First-principles data

Formula; Symmetry; Case; Functional; Remark; Result
SnW2MoS8; Pmm2; P substituting for S (next to 1 Mo and 2 W), 1 in 16; r²SCAN; -; electronic DOS in a window of about ±0.4 eV centered on the Fermi energy 0.268 states/eV per atom
Co₂Pt₃Cu; P4/mmm; (101) surface plane, 5.2 Å slab; r²SCAN; -; calculated E_gap 0.00 eV
MgHg₂ZnTe₄; R3m; (11-20) surface plane, 4.5 Å slab; HSE; -; surface energy 0.15 J/m^2
PdAg₄Sn; C2/m; (100) surface plane, 8.6 Å slab; HSE; -; electronic DOS in a window of about ±0.2 eV centered on the Fermi energy 0.201 states/eV per atom
SrPt₂CuSi₂; -; thin (10-10)-oriented layer, about 11 Å thick, orientation given in the ordered crystal's axes, with palladium in place of the outermost platinum; HSE; doubtful; electronic DOS in a window of about ±0.2 eV centered on the Fermi energy 0.276 states/eV per atom
IrCo₃Ni₂; P3m1; -; r²SCAN; doubtful: it includes the strain energy of another functional's geometry; ΔHf 0.05 eV per atom
VPt₈; I4/mmm; (110) surface plane, 17.6 Å slab; WC; doubtful: it includes the strain energy of another functional's geometry; surface energy 2.22 J/m^2
Gd₂Mo₃O₁₂; P-42₁m; -; SCAN+rVV10; doubtful: it includes the strain energy of another functional's geometry; ΔHf -2.74 eV per atom
Sc5Ru4Au; P4/mmm; (101) surface, 9.4 Å film; HSE; -; work function Φ 3.35 eV
FeRhNi₆; P4/mmm; Ru dopant on a Fe site, 1 in every 4 substituted; DFT-LDA; -; "electronic DOS in a window of about ±0.4 eV centered on the Fermi energy 1.571 states/eV per atom; degree of spin polarisation around EF -26.19 %; net spin magnetisation per cell 22.48 μ_B; max. atomic spin moment ms 2.736 μ_B"
Zr₂VCo₃; R-3m; neutral vacant Zr site, supercell of 24 atoms; HSE; -; electronic DOS in a window of about ±0.4 eV centered on the Fermi energy 0.540 states/eV per atom
Sr₂AlNbO₆; I4/m; neutral O self-interstitial, 40-atom supercell, elemental reference states; DFT-LDA; doubtful: it includes the strain energy of another functional's geometry; E_form 1.12 eV
ScTi₂InC; P4/mmm; neutral vacant C site, supercell of 30 atoms; DFT-LDA; -; electronic DOS in a window of about ±0.4 eV centered on the Fermi energy 0.865 states/eV per atom
PdIn₂; I4/mcm; neutral In-on-Pd antisite defect, 24-atom simulation cell, Pd-rich chemical potentials; rSCAN; doubtful: it includes the strain energy of another functional's geometry; E_form 2.46 eV
Ta₉ZnPd₂₆; I4/mmm; -; r2SCAN-L; -; electronic DOS in a window of about ±0.4 eV centered on the Fermi energy 0.415 states/eV per atom
CuWO₄; P2₁/c; -; GGA-PBEsol; not the ground state; net spin moment 0.15 Bohr magnetons per atom